First-principles data

Crystal, Symmetry, Theory, E_f [eV atom⁻¹]
Hf2Zr2CN3, R-3m, r²SCAN, -1.82